1. the reaction HF* → F* + H* on Al-terminated γ-TiAl(110): optB88-vdW//rev-vdW-DF2 (remark: not checked against measurements) energy change of the surface reaction, each species adsorbed on its own -1.85 eV
2. BH2Br(ads) → BH2(ads) + Br(ads) on the Mo(110) surface: r²SCAN+rVV10//rev-vdW-DF2 (remark: not checked against measurements) energy change of the surface reaction, each species adsorbed on its own -1.17 eV
3. scission of SiClF3* into SiClF2* and F* on the (100) face of the δ phase of Ni2Si terminated by Ni (axes b < a < c): r²SCAN+rVV10//rev-vdW-DF2 (remark: not checked against measurements) energy change of the surface reaction, each species adsorbed on its own -0.33 eV
4. elementary step CH3C(O)NCH* + * → CH3C(O)N* + CH* on Ni(111): optB88-vdW//rev-vdW-DF2 (remark: not checked against measurements) energy change of the surface reaction, each species adsorbed on its own -0.43 eV
5. a-HfO2 (6.7 OH/nm²), reaction O-H* + Ru(tmm)(CO)3 → O-Ru(CO)3(tmm·H)* (Ru(tmm)(CO)3 = tricarbonyl(trimethylenemethane)ruthenium) at a full inhibitor layer of ethanol (bound by EtOH + OH* → C2H5O* + H2O; 5.9 per nm²), less one molecule per cell,, supercell area of 1.19 nm²: ωB97M-V//r²SCAN+rVV10 (remark: not checked against measurements; one patch of a glass that a learned potential made) ΔE_rxn (separated reactants → adsorbed products) 1.16 eV
6. the reaction Rh(EtCp)* → Rh(cyclo[C(CHCH3)CHCHCHCH])* + H* on Rh(211): rev-vdW-DF2 (remark: this method puts whole depositions too far uphill) energy change of the surface reaction, each species adsorbed on its own -0.35 eV
7. bare monoclinic ZrO2(001), etch step HF(g) → F (on 1 Zr) + H (on 1 O) (HF splitting its H-F bond, starting over Zr and O), 1.07 nm² cell: HSE06-D3(BJ)//r²SCAN+rVV10 (remark: not checked against measurements; the surface is metastable, as it has a lower form) reaction energy from separated reactants to product -3.05 eV
8. surface reaction Ti(NH3)I_ads → Ti(NH3)_ads + I_ads on TiN(100), N/Ti termination: rev-vdW-DF2 (remark: this method puts whole depositions too far uphill) energy change of the surface reaction, each species adsorbed on its own 1.02 eV
9. the reaction CH2NH2* → CH2NH* + H* on Hf/N-terminated HfN(100): optB88-vdW//rev-vdW-DF2 (remark: not checked against measurements; the program warned about an electronic state) energy change of the surface reaction, each species adsorbed on its own -0.21 eV
10. reaction Al(C2H5)* → Al* + C2H5* on Al-terminated Al3Ta(110): RPBE//rev-vdW-DF2 (remark: this method puts whole depositions too far uphill) energy change of the surface reaction, each species adsorbed on its own -0.07 eV
11. β-Si3N4(0001) with 6.0 OH and 6.0 NH per nm², reaction O-H* + Hf(MeCp)2Me2 → O-Hf(MeCp)2Me* + CH4 (Hf(MeCp)2Me2 = dimethylbis(methylcyclopentadienyl)hafnium), 1.50 nm² cell: r²SCAN+rVV10 (remark: not checked against measurements; the slab has a lower form) ΔE_rxn (separated reactants → adsorbed products) -2.54 eV, overall energy change of reaction from isolated reactants to isolated products -2.37 eV, annealed-surface reaction energy, separated reactants to separated products -2.49 eV, E_des of the gaseous product 0.17 eV
12. reaction Ir(Me-amd)* → Ir* + Me-amd* on Ir(111), Me-amd: N,N'-dimethylacetamidinate: rev-vdW-DF2 (remark: this method puts whole depositions too far uphill) energy change of the surface reaction, each species adsorbed on its own 0.26 eV
13. OH-terminated α-cristobalite SiO2(101), 4.9 single SiOH/nm², reaction O-Mo(NMe2)3* → O-MoH(NMe2)2* + MeN=CH2 (β-hydride elimination; following O-H* + Mo(NMe2)4 → O-Mo(NMe2)3* + HNMe2; the grafted Mo is bonded to one O of the surface), surface supercell of 1.63 nm²: RPBE//r²SCAN+rVV10 (remark: not checked against measurements; a structure isn't fully relaxed) reaction energy ΔEr to the isolated products 1.33 eV, desorption energy of the gas-phase product 0.53 eV
14. CH3CH(CH3)CH3(ads) → CH3C(CH3)CH3(ads) + H(ads) on the Ru(0001) surface: optB88-vdW//rev-vdW-DF2 (remark: not checked against measurements) energy change of the surface reaction, each species adsorbed on its own 0.17 eV
15. reaction HI* + O* → OH* + I* on Al-terminated θ-CuAl2(001): RPBE//rev-vdW-DF2 (remark: not checked against measurements) energy change of the surface reaction, each species adsorbed on its own -0.73 eV
16. CHCHCHO* + O* → CCHCHO* + OH* on Cu(111): RPBE//rev-vdW-DF2 (remark: not checked against measurements) energy change of the surface reaction, each species adsorbed on its own -0.19 eV
17. bare W(110) slab, reaction RuCpEt(CO)2 → Ru(C5H5)Et(CO)* + CO* (RuCpEt(CO)2 = dicarbonyl(cyclopentadienyl)(ethyl)ruthenium), supercell area of 1.13 nm²: RPBE//r²SCAN+rVV10 (remark: not checked against measurements) ΔE_rxn (separated reactants → adsorbed products) -1.96 eV
18. AlCl* → Al* + Cl* step on the (110) surface of NiAl with mixed Al/Ni termination: RPBE//rev-vdW-DF2 (remark: this method puts whole depositions too far uphill) energy change of the surface reaction, each species adsorbed on its own 1.43 eV
19. Si27C18O45H54 model of organosilicate glass (SiCOH) with a methyl-to-silicon ratio of 2:3, reaction Si-CH3 + HBr → Si-Br + CH4 of one molecule with one Si-CH3 bond, scission of a representative 1.84 Å bond, with 3 O and 1 C around the attacked silicon and 3 H and 1 Si around the leaving carbon, whose other bonds lie 110°, 112° and 112° from it: PBE0-D3(BJ) on r²SCAN+rVV10 geometries (remark: the same calculation in r2SCAN+rVV10 missed its lab check on reaction energies; the glass is a bond-switching model) E_products − E_reactants (free molecule and empty glass as reactants, byproduct removed to the gas phase) -1.00 eV
20. bare Si0.5Ge0.5(100), with buckled dimers (p(2×2)), etch step Br2(g) → Br (on 1 Ge) + Br (on 1 Si) (Br2 breaking its Br-Br bond), in-plane cell area of 1.22 nm²: r²SCAN+rVV10 (remark: not checked against measurements; one random arrangement of the alloy) reaction energy from separated reactants to product -4.42 eV
21. Al/Sc-terminated Al3Sc(111): AlH2(N(CH3)2)* -> AlH(N(CH3)2)* + H*: r²SCAN+rVV10//rev-vdW-DF2 (remark: this method puts whole depositions too far uphill) energy change of the surface reaction, each species adsorbed on its own -0.22 eV
22. hydrogenated silicon nitride glass (SiN:H, H atomic fraction 20%) represented by Si44N62H26, reaction Si-H + HF → Si-F + H2 of one molecule with one Si-H bond, at one typical bond of length 1.47 Å, where the Si under attack is bound to H at 1.47 Å and three N at 1.74, 1.75 and 1.77 Å, and the departing H to 1 Si: r²SCAN on r²SCAN+rVV10 geometries (remark: the same calculation in r2SCAN+rVV10 missed its lab check on reaction energies; the glass is a bond-switching model) E_products − E_reactants (free molecule and empty glass as reactants, byproduct removed to the gas phase) -1.45 eV
23. PF3(ads) → PF2(ads) + F(ads) on Si-terminated tetragonal MoSi2(112): r²SCAN+rVV10//rev-vdW-DF2 (remark: not checked against measurements) energy change of the surface reaction, each species adsorbed on its own -1.17 eV
24. surface reaction CH3CH(CH)CH3_ads → CH3CH(C)CH3_ads + H_ads on CoAl(110), Al/Co termination: RPBE//rev-vdW-DF2 (remark: not checked against measurements) energy change of the surface reaction, each species adsorbed on its own -0.73 eV